Within r2SCAN+rVV10, LaSiTe3 (P21/c) is found to have an E$_{form}$ of -1.02 eV per atom.

Within HSE06, Zr$_2$HfN$_4$ (Pnma) is found to have an E$_{form}$ of -1.71 eV per atom.

Within r2SCAN+U, stoiberite (V$_2$Cu$_5$O$_{10}$) is found to have an E$_{form}$ of -1.44 eV per atom.

Within r²SCAN, Fe$_9$Mg$_2$Y (R-3m) is found to have an E$_{form}$ of 0.08 eV per atom.

La2WO6 (I-42m) was studied in PBE0, where its E$_{form}$ equals -3.03 eV per atom. When La2WO6 (phase not stated) is measured, the formation enthalpy is -2807 kJ/mol.

NaAgMnTe2 (P3m1) was studied in r2SCAN+rVV10, where its E$_{form}$ equals -0.61 eV per atom.

Al$_2$CoZr$_6$ (P-62m) was studied in GGA-PBEsol, where its E$_{form}$ equals -0.35 eV per atom.

Within r2SCAN+rVV10, BiLi$_2$Cs (Pmmn) is found to have an E$_{form}$ of -0.62 eV per atom.

Within r2SCAN+rVV10, Bi$_4$Hg$_3$Sb$_2$ (P-1) is found to have an E$_{form}$ of 0.05 eV per atom.

Ba$_3$Ge$_4$P$_6$ (P2$_1$/m) was studied in r²SCAN, where its E$_{form}$ equals -0.70 eV per atom.

defect chalcopyrite mercury gallium telluride was studied in r2SCAN+rVV10, where its E$_{form}$ equals -0.35 eV per atom.

Within r²SCAN, MnFeSi2 (P21) is found to have an E$_{form}$ of -0.29 eV per atom.

K$_2$Rb$_2$OBr$_2$ (I4/mmm) was studied in r2SCAN+rVV10, where its E$_{form}$ equals -1.66 eV per atom.

Within vdW-DF-cx, OsNdBr (P-3m1) is found to have an E$_{form}$ of -0.92 eV per atom.

GaAlO3 (R32) was studied in r²SCAN, where its E$_{form}$ equals -2.68 eV per atom.

Within r2SCAN+rVV10, calcium selenate (I4$_1$/a) is found to have an E$_{form}$ of -1.88 eV per atom. Experiment gives CaSeO4 (phase not stated) a formation enthalpy of -1120 kJ/mol.